[transition-state theory on rev-vdW-DF2//r2SCAN+rVV10] clean (0001) surface of ruthenium, reaction Hf(OtBu)4 → C16H35HfO4* + H* (by C-H scission; Hf(OtBu)4 = tetrakis(tert-butoxo)hafnium) at a full inhibitor layer of acetylacetone (enol) (bound by Hacac → C5H7O2* + ½ H2; 2.5 per nm²), less one molecule per cell,, 1.57 nm² periodic slab, gas held at 10 Pa (remark: not checked against measurements; assumes that the H is carried off; with estimated vibrations): log10 of the site-normalized net reaction rate in s⁻¹ at 150 °C, with competing channels neglected = -4.3, log10 of the site-normalized net reaction rate in s⁻¹ at 250 °C, with competing channels neglected = -4.6, log10 of the site-normalized net reaction rate in s⁻¹ at 350 °C, with competing channels neglected = -4.7
[transition-state theory on optB88-vdW//r2SCAN+rVV10] methylated amorphous SiO2 (a model of SiOCH), with 2.8 Si-CH3 and 1.4 OH per nm², reaction O-H* + TiBr4 → O-TiBr3* + HBr, 1.45 nm² cell, gas at 10 Pa (remark: r2SCAN+rVV10 missed its lab check on sticking probabilities; one patch of a glass that a learned potential made; the slab may have a lower form): log10 of the site-normalized net reaction rate in s⁻¹ at 150 °C, with competing channels neglected = 1.9, log10 of the site-normalized net reaction rate in s⁻¹ at 250 °C, with competing channels neglected = 1.4, log10 of the site-normalized net reaction rate in s⁻¹ at 350 °C, with competing channels neglected = 1.0, log10 of the site-normalized net reaction rate in s⁻¹ at 450 °C, with competing channels neglected = 0.8